DFT results

Formula, Case, Functional, Remark, "⟨ICOHP⟩ of intact Si–O back bonds, before modification, surface Si sites taking up 1 added S [eV]", "Mean ICOHP of the intact Si–O back bonds after modification, for surface Si bonded to 1 added S [eV]"
"initially bare α-quartz SiO2(0001), closed by siloxane bridges, after replacing 3.5 O per nm² by S", 1.44 nm² cell, r2SCAN+rVV10, from a provisional projection, -9.11, -8.75